Computed values

- cadmium chloride (R3̄m), +1.6% uniaxial strain along [11-20]: PET-MAD-S 1.6+D3(BJ) (machine-learned potential) lowest q = 0 optical phonon frequency ν_opt (minus sign if imaginary) 131.0 cm-1, lattice thermal conductivity (κxx + κyy + κzz)/3 at room temperature 2.458 W m⁻¹ K⁻¹, phonon thermal conductivity perpendicular to the c-axis at room temperature 3.167 W m⁻¹ K⁻¹, κL along the c axis at room temperature 1.039 W m⁻¹ K⁻¹, mean phonon thermal conductivity κph at room temperature, excluding phonon-isotope scattering 2.477 W m⁻¹ K⁻¹
- rock-salt BaTe (Fm-3m), +1% biaxial strain in the (001) plane: DFT (PBEsol) harmonic average of the effective mass of holes over crystal directions 0.359 m0, VRH shear modulus G 17.51 GPa, VRH Young's modulus 43.91 GPa, E_strain 1.752 meV/atom, mean biaxial stress (tension positive) 0.801 GPa